According to r2SCAN+rVV10, free-standing SnO<sub>2</sub> in the rutile structure (P42/mnm, (110) slab, thickness = 6 cation layers) ((2×1) slab cell, clean, 2 In-for-Sn substitution and 1 V_O per 43 Å² surface unit cell, dopants in the surface cation plane) (remark: this method missed its lab check) has a segregation energy from the film's middle (negative if favorable) of -1.190 eV per In. According to one-shot HSE06 on r2SCAN+rVV10 orbitals and geometries, a Pca2_1 ZrO<sub>2</sub> (100) slab in vacuum (6 cation layers) (2 In_Zr (top cation layer) + 1 V_O per 1×2 cell, cell area 51 Å², clean slab, polar axis ∥ [001]) (remark: the same calculation in r2SCAN+rVV10 missed its lab check; the doped film is only metastable; the doped film is only metastable with the dopants in the middle; includes a rearrangement of a face with the dopants in the middle) has a segregation energy from the film's middle (negative if favorable) of -0.599 eV per In. At the r2SCAN on r2SCAN+rVV10 geometries level, a t-Hf<sub>0.5</sub>Zr<sub>0.5</sub>O<sub>2</sub> (101) slab in vacuum (P42/nmc, 6 cation layers) (orientation referred to a 3.6 × 3.6 × 5.2 Å cell, alternate Hf and Zr planes, clean slab, 2 In replacing Hf and 1 O vacancy per 45 Å² lateral cell, dopants at the surface cation layer) (remark: the same calculation in r2SCAN+rVV10 missed its lab check; includes the doped film's leaving its phase; the doped film is only metastable with the dopants in the middle; includes a rearrangement of a face with the dopants in the middle) shows a segregation energy from the film's middle (negative if favorable) of -0.883 eV per In.